{"compound": "V4WNb", "space_group": "F-43m", "system": "lattice fixed to that of MnWV4", "method": "MACE-MPA-0 (machine-learned potential)", "remark": "without LO-TO splitting", "ω_max(Γ) [cm-1]": 308}
{"compound": "Ru5Ti", "space_group": "P-62m", "method": "AM05", "mean atomic volume [Å^3/atom]": 13.6}
{"compound": "CsH2I", "space_group": "Pmmn", "method": "WC", "wavenumber of the lowest-lying optical phonon at the Brillouin zone centre (negative if imaginary) [cm-1]": -145.2}
{"compound": "CuCd2InS4", "space_group": "I-42m", "method": "r²SCAN", "formation energy from the elements [eV atom⁻¹]": -0.73}